Simulation summary

| Crystal | Space group | Case | Functional | Remark | Result |
|---|---|---|---|---|---|
| GeSeSnTe | R3m, #160 | - | MS2 | doubtful | harmonic average of the effective mass of holes over crystal directions 0.153 m_0 |
| NRuTa(100) slab | P4/nmm, #129 | slab thickness = 6.0 Å | PBEsol | - | calculated bandgap energy 0.0 eV |